Calculated properties

Within hybrid DFT (HSE06), O on N's site in a stack of amorphous Al2O3 between TiN(001) electrodes (4.2 Å deep in the electrode from interface 1, site with 6 Ti nearest neighbours, areal density 8.6×10¹³ cm⁻²) (remark: one site in one model) is found to have a charge state of the O atom by Bader charge partitioning of -1.49 e.
Within DFT (PBEsol), O interstitial in an Pt(111)-electroded amorphous SiO2 stack (depth in electrode 3.9 Å (from interface 1), sheet density 9.9×10¹³ cm⁻²) (remark: one site in one model) is found to have a charge state of the O atom by Bader charge partitioning of -0.76 e.
Within DFT (PBEsol), O replacing N in the TiN(111)/m-HfO2(001)/TiN(111) MIM stack (0.8 Å from the electrode's outer plane at interface 1, at a site bonded to 6 Ti, 6.3×10¹³ per cm²) (remark: one site in one model; the defect moves or rebonds away from this site) is found to have a charge state of the O atom by Bader charge partitioning of -1.33 e.
O_{i} in wurtzite CdSe was studied in r2SCAN+rVV10, where its net atomic charge of O from Bader analysis, defect charge state +1 equals -1.03 e and its net atomic charge of O from Bader analysis, defect charge state 0 equals -1.09 e.
A neutral O atom on N's site in H-covered (0001) surface of GaN (three out of four top-layer atoms carry H, 1.05 nm² simulation cell) was studied in r2SCAN+rVV10 (remark: the polar slab has an unscreened field; the reference has a trapped carrier, so it depends on that one's depth), where its Bader charge of the O atom (in the second atomic layer) equals -1.34 e, its Bader charge of the O atom (in the fourth atomic layer) equals -1.35 e and its Bader charge of the O atom (in the sixth atomic layer) equals -1.35 e.
Within hybrid DFT (HSE06), O on C's site in a stack of monoclinic HfO2(001) between TaC(001) electrodes (1.1 Å from the terminating plane of the electrode at interface 1, local bonding 1 Hf + 5 Ta, density per area 7.5×10¹³ cm⁻²) (remark: one site in one model; the defect moves or rebonds away from this site; includes another atom's leaving its site) is found to have a charge state of the O atom by Bader charge partitioning of -1.38 e.
O_i in a stack of amorphous SiO2 between Mo(110) electrodes at 1.8 excess O per square nanometre (depth in electrode 3.3 Å (from interface 1), sheet density 8.9×10¹³ cm⁻²) was studied in hybrid DFT (HSE06) (remark: one site in one model), where its charge state of the O atom by Bader charge partitioning equals -1.32 e.
Within DFT (PBEsol), O_N in the TiN(001)/a-ZrO2/TiN(001) stack with 5.2 excess O per nm² (at interface 1, in the electrode monolayer next to the oxide, with 5 Ti–defect bonds, 8.6×10¹³ cm⁻²) (remark: one site in one model) is found to have a charge state of the O atom by Bader charge partitioning of -1.28 e.
O on N's site in a stack of amorphous Ta2O5 between TiN(001) electrodes (interface 1, electrode-side interfacial plane, coordination 1 Ta + 5 Ti, 8.6×10^13 cm^-2) was studied in LAK (remark: one site in one model), where its charge state of the O atom by Bader charge partitioning equals -1.46 e.
Interstitial O in alpha-AlF3 (space group R-3c) was studied in DFT (r2SCAN) (remark: the guest may have taken a host atom's site), where its net atomic charge of O from Bader analysis, defect charge state -2 equals -1.67 e.
O_N in the TaN(001)/a-HfO2/TaN(001) stack with 4.8 excess O per nm² (0.9 Å from the terminating plane of the electrode at interface 1, local bonding 1 Hf + 5 Ta, density per area 8.0×10¹³ cm⁻²) was studied in LAK (remark: one site in one model), where its charge state of the O atom by Bader charge partitioning equals -1.36 e.
Within DFT (r2SCAN), interstitial O in CaF2 (space group Fm-3m) (remark: this charge state isn't settled) is found to have a net atomic charge of O from Bader analysis, defect charge state +2 of 0.17 e.
Within hybrid DFT (HSE06), O on C's site in a stack of amorphous HfO2 between Ti3AlC(001) electrodes (2.0 Å inside the electrode from interface 1, at a site bonded to 6 Ti, 7.2×10¹³ per cm²) (remark: one site in one model; run without spin) is found to have a charge state of the O atom by Bader charge partitioning of -1.60 e.
Within DFT (PBEsol), interstitial O in a stack of monoclinic HfO2(010) between Mo(110) electrodes with 5.6 more O per nm² (3.3 Å inside the electrode from interface 1, 9.4×10¹³ per cm²) (remark: one site in one model) is found to have a charge state of the O atom by Bader charge partitioning of -1.24 e.
interstitial oxygen in a stack of amorphous Al2O3 sandwiched between TaN(001) electrodes with 4.8 more O atoms per nm² (depth in electrode 3.3 Å (from interface 1), sheet density 8.0×10¹³ cm⁻²) was studied in hybrid DFT (HSE06) (remark: one site in one model), where its charge state of the O atom by Bader charge partitioning equals -1.31 e.
interstitial O in a stack of amorphous ZrO2 between Pt(111) electrodes (3.7 Å inside the electrode from interface 1, 9.9×10¹³ per cm²) was studied in hybrid DFT (HSE06) (remark: one site in one model; run without spin), where its charge state of the O atom by Bader charge partitioning equals -0.82 e.
O on S's site in 2H-MoS2 (space group P63/mmc) was studied in r2SCAN+rVV10, where its net atomic charge of O from Bader analysis, defect charge state 0 equals -1.05 e.
Within hybrid DFT (HSE06), O_i in a stack of amorphous HfO2 between W(110) electrodes at 6.2 excess O per square nanometre (depth in electrode 3.4 Å (from interface 1), sheet density 8.8×10¹³ cm⁻²) (remark: one site in one model) is found to have a charge state of the O atom by Bader charge partitioning of -1.37 e.
O interstitial in an Ru(0001)-electroded amorphous Al2O3 stack (depth in electrode 3.5 Å (from interface 1), sheet density 10.5×10¹³ cm⁻²) was studied in hybrid DFT (HSE06) (remark: one site in one model; run without spin), where its charge state of the O atom by Bader charge partitioning equals -0.99 e.
interstitial O in a stack of orthorhombic Hf0.5Zr0.5O2 between W(001) electrodes with 6.0 more O per nm² (in the outermost atomic layer of the electrode at interface 2, areal density 7.5×10¹³ cm⁻²) was studied in hybrid DFT (HSE06) (remark: one site in one model), where its charge state of the O atom by Bader charge partitioning equals -1.27 e.
interstitial O in a stack of amorphous Al2O3 between Mo(110) electrodes (3.3 Å inside the electrode from interface 1, 8.9×10¹³ per cm²) was studied in DFT (PBEsol) (remark: one site in one model), where its charge state of the O atom by Bader charge partitioning equals -1.24 e.
O_{P} in cubic ordered InAs0.25P0.75 (space group No. 215) (atomically ordered alloy) was studied in r2SCAN+rVV10, where its net atomic charge of O from Bader analysis, defect charge state +1 equals -1.25 e, its net atomic charge of O from Bader analysis, defect charge state 0 equals -1.27 e and its net atomic charge of O from Bader analysis, defect charge state -1 equals -1.27 e.
Within DFT (r2SCAN), O_{i} in monoclinic Al7BN8 (space group No. 8) (atomically ordered alloy) (remark: the guest may have taken a host atom's site; this charge state isn't settled) is found to have a net atomic charge of O from Bader analysis, defect charge state +2 of -1.73 e.
Within hybrid DFT (HSE06), an adatom of O on free-standing monolayer 1T-HfS2 (remark: the same atoms are lower as another defect; such sites, shapes and spins missed their lab check) is found to have an atomic charge of O by Bader partitioning, total charge +1 of -1.22 e, a M_tot (spin only, q = 0) of 0.0 μB, a d(O–S) to the nearest neighbour at q = 0 of 1.63 Å, a height of oxygen above the surface atomic plane of the 2D layer (charge state 0) of 0.19 Å, an atomic charge of O by Bader partitioning, total charge 0 of -1.26 e and a M_tot (spin only, q = -2) of 0.0 μB.